[r²SCAN+rVV10] lithium bicarbonate (P1̄, no. 2): hole mass (at 14° from [011]) = 2.0 m_e, hole mass (at 12° from [1−11]) = 2.9 m_e, hole mass (at 16° from a) = 30 m_e
[r²SCAN+U+rVV10] Fr2MnBr5 (I4mm): hole mass (in the ab plane) = 2.3 m_e, hole mass (along c) = 1.1 m_e
[r2SCAN] zinc disulfate (P1̄, no. 2): hole mass (at 20° from a) = 3.0 m_e, hole mass (at 12° from [11−1]) = 6.0 m_e, hole mass (at 19° from [111]) = 16 m_e
[r²SCAN+rVV10] C₇H₈ClN₃O₄ (Cc, no. 9): hole mass (along a) = 1.5 m_e
[r²SCAN+U] CaMg₃₀MnO₃₂ (P4/mmm, no. 123): hole mass (in the ab plane) = 25 m_e
[r²SCAN+U] Ba₈Mn₈O₂₃ (Amm2, no. 38): hole mass (along c) = 8.4 m_e, hole mass (along b) = 23 m_e
[r2SCAN] O₃PtSr (Pnma, no. 62): hole mass (along b) = 1.5 m_e, hole mass (along a) = 4.0 m_e, hole mass (along c) = 5.1 m_e
[r2SCAN] Ba₃O₅Sn (I4/mcm, no. 140): hole mass (in the ab plane) = 0.96 m_e
[r²SCAN+U] SrCoRuO5 (C2/c): hole mass (along c) = 0.72 m_e, hole mass (along b) = 40 m_e
[r²SCAN+U] Ba₆F₂₆Ni₇ (Immm, no. 71): hole mass (along b) = 3.6 m_e, hole mass (along a) = 7.3 m_e
[r2SCAN] NpO₄Rb₃ (P2/c, no. 13): hole mass (at 3° from c) = 7.5 m_e
[r2SCAN] As₂Ba₂O₁₀Pu (C2/m, no. 12): hole mass (along b) = 2.8 m_e, hole mass (at 23° from [101]) = 15 m_e